Calculated properties

At the r2SCAN level, G-phase Ge₇Nb₆Ni₁₆ shows an electron occupation of the 4p subshell per germanium atom of 3.2 and a normalized first moment of the occupied Ge 4p projected density of states about E_F of -4.72 eV.
According to r2SCAN, B₂Cu₂O₆Sr (I4̄2m) has an electron occupation of the 3d subshell per copper atom of 9.2, a DOS-weighted average of E − E_VBM over occupied Cu 3d states of -2.23 eV, an electron occupation of the 2p subshell per boron atom of 1.0, a DOS-weighted average of E − E_VBM over occupied B 2p states of -5.39 eV, an electron occupation of the 2p subshell per oxygen atom of 5.0 and a DOS-weighted average of E − E_VBM over occupied O 2p states of -3.94 eV.
According to r2SCAN, AsGeSc₂ (R3̄m) has an electron occupation of the 4s subshell per arsenic atom of 1.6, a normalized first moment of the occupied As 4s projected density of states about E_F of -10.66 eV, an electron occupation of the 4p subshell per arsenic atom of 4.0 and a normalized first moment of the occupied As 4p projected density of states about E_F of -2.55 eV.
According to r2SCAN, O₃SeZn (Pnma) has an electron occupation of the 3d subshell per zinc atom of 10, a DOS-weighted average of E − E_VBM over occupied Zn 3d states of -4.66 eV, an electron occupation of the 4p subshell per selenium atom of 2.1, a DOS-weighted average of E − E_VBM over occupied Se 4p states of -4.99 eV, an electron occupation of the 2p subshell per oxygen atom of 5.0 and a DOS-weighted average of E − E_VBM over occupied O 2p states of -3.13 eV.
According to r2SCAN, Ni2PtIn (I-4m2) has an electron occupation of the 3d subshell per nickel atom of 8.9, a normalized first moment of the occupied Ni 3d projected density of states about E_F of -1.65 eV, an electron occupation of the 5d subshell per platinum atom of 9.1, a normalized first moment of the occupied Pt 5d projected density of states about E_F of -3.63 eV, an electron occupation of the 5s subshell per indium atom of 1.2 and a normalized first moment of the occupied In 5s projected density of states about E_F of -6.90 eV.
At the r2SCAN level, Nb5Ru6Cu (Immm) shows an electron occupation of the 4d subshell per niobium atom of 4.0, a normalized first moment of the occupied Nb 4d projected density of states about E_F of -3.64 eV, an electron occupation of the 4d subshell per ruthenium atom of 7.3, a normalized first moment of the occupied Ru 4d projected density of states about E_F of -3.45 eV, an electron occupation of the 3d subshell per copper atom of 9.7 and a normalized first moment of the occupied Cu 3d projected density of states about E_F of -2.76 eV.
At the r2SCAN level, GeSnZr (Cmcm) shows an electron occupation of the 4s subshell per germanium atom of 1.4, a normalized first moment of the occupied Ge 4s projected density of states about E_F of -9.12 eV, an electron occupation of the 4p subshell per germanium atom of 2.8 and a normalized first moment of the occupied Ge 4p projected density of states about E_F of -3.71 eV.
At the r2SCAN level, Ac₂MnS₆Sc (P2₁/c) shows an electron occupation of the 3d subshell per manganese atom of 5.3, a DOS-weighted average of E − E_VBM over occupied Mn 3d states of -3.30 eV, an electron occupation of the 3d subshell per scandium atom of 1.6, an electron occupation of the 6d subshell per actinium atom of 1.8, an electron occupation of the 5f subshell per actinium atom of 0.5 and a DOS-weighted average of E − E_VBM over occupied Ac 5f states of -2.80 eV.
According to r2SCAN, GaMnSi (I4/mmm) has an electron occupation of the 3p subshell per silicon atom of 2.7 and a normalized first moment of the occupied Si 3p projected density of states about E_F of -5.05 eV.
According to r²SCAN+rVV10, C₁₇H₁₀ClF₄N₃ (P1̄) has an electron occupation of the 2p subshell per carbon atom of 2.6, a DOS-weighted average of E − E_VBM over occupied C 2p states of -5.17 eV, an electron occupation of the 1s subshell per hydrogen atom of 0.7, a DOS-weighted average of E − E_VBM over occupied H 1s states of -5.47 eV, an electron occupation of the 2p subshell per nitrogen atom of 3.5 and a DOS-weighted average of E − E_VBM over occupied N 2p states of -4.22 eV.
According to r2SCAN, Al₄AuSi₂Y (R3̄m) has an electron occupation of the 4d subshell per yttrium atom of 2.1, a normalized first moment of the occupied Y 4d projected density of states about E_F of -2.95 eV, an electron occupation of the 5d subshell per gold atom of 9.5, a normalized first moment of the occupied Au 5d projected density of states about E_F of -6.82 eV, an electron occupation of the 3p subshell per aluminum atom of 2.1 and a normalized first moment of the occupied Al 3p projected density of states about E_F of -4.51 eV.
According to r2SCAN, Ba₃Sn₂Zn₂ (C2/m) has an electron occupation of the 5p subshell per tin atom of 3.9 and a normalized first moment of the occupied Sn 5p projected density of states about E_F of -1.50 eV.
At the r2SCAN level, Au₂Sn₂Zn₃ (P6₃/mmc) shows an electron occupation of the 5d subshell per gold atom of 9.6, a normalized first moment of the occupied Au 5d projected density of states about E_F of -5.71 eV, an electron occupation of the 3d subshell per zinc atom of 10, a normalized first moment of the occupied Zn 3d projected density of states about E_F of -8.01 eV, an electron occupation of the 5s subshell per tin atom of 1.7 and a normalized first moment of the occupied Sn 5s projected density of states about E_F of -7.39 eV.
According to r2SCAN, AcCoN₃ (C2/m) has an electron occupation of the 2p subshell per nitrogen atom of 3.3 and a DOS-weighted average of E − E_VBM over occupied N 2p states of -5.60 eV.
At the r²SCAN+rVV10 level, Tl2UGeSe4 (P2/m) shows an electron occupation of the 4s subshell per germanium atom of 1.9, a DOS-weighted average of E − E_VBM over occupied Ge 4s states of -6.79 eV, an electron occupation of the 4p subshell per germanium atom of 1.8, an electron occupation of the 4p subshell per selenium atom of 4.4 and a DOS-weighted average of E − E_VBM over occupied Se 4p states of -2.74 eV.
At the r2SCAN level, Ni4CoFeS8 (F-43m) shows an electron occupation of the 3d subshell per nickel atom of 8.5, a normalized first moment of the occupied Ni 3d projected density of states about E_F of -2.58 eV, an electron occupation of the 3d subshell per cobalt atom of 7.5, a normalized first moment of the occupied Co 3d projected density of states about E_F of -2.57 eV, an electron occupation of the 3d subshell per iron atom of 6.4 and a normalized first moment of the occupied Fe 3d projected density of states about E_F of -3.27 eV.